Computed values

SnPbCa$_2$O$_6$, slab model of the (010) surface, roughly 12 angstroms thick, using the ordered phase's crystallographic axes / HSE / electron affinity (EA) 4.98 eV
CdGePAs (Cc), (010) surface, 4.1 Å film / PBEsol+D3(BJ) / electron affinity (EA) 4.38 eV
(010)-oriented monoclinic GaIn$_2$P$_2$As surface (Cm), thickness t = 8.2 Å / GGA-PBEsol / electron affinity (EA) 3.97 eV
orthorhombic ordered W$_{0.5}$Mo$_{0.5}$S$_{1.5}$Se$_{0.5}$ (Pmc2$_1$), 2D slab, 1-layer-thick film / rVV10 (remark: doubtful) / electron affinity (EA) 4.37 eV
(110)-oriented half-Heusler CdNaAs surface, thickness t = 9.2 Å / r2SCAN+rVV10 / electron affinity (EA) 3.16 eV
monoclinic Ga$_3$In$_3$SeTe$_5$ (Cm), 2D slab, 1-layer-thick film / HSE06+D3 (remark: doubtful) / electron affinity (EA) 3.42 eV
monoclinic Pt$_3$HfS$_8$ (C2/m), 2D slab, 1-layer-thick film / HSE06+D3 / electron affinity (EA) 4.83 eV
HfZr2TiS8 (P2), sheet, 2 layers / r2SCAN+D3(BJ) / electron affinity (EA) 5.53 eV
(100)-oriented tetragonal TiSiO$_4$ surface (P-42$_1$m), thickness t = 4.4 Å / GGA-PBEsol / electron affinity (EA) 4.75 eV
(110)-oriented tetragonal ordered Sn$_{0.25}$Ge$_{0.75}$ surface (I-42d), 8.3 Å layer with hydrogen surface passivation / r²SCAN / electron affinity (EA) 3.49 eV
(100)-oriented monoclinic IrCuS$_2$ surface (P2/m), thickness t = 5.9 Å / MVS / electron affinity (EA) 3.04 eV
(100)-oriented tetragonal Na$_5$HCl$_4$ surface (I4/mmm), thickness t = 3.9 Å / r²SCAN / electron affinity (EA) 1.35 eV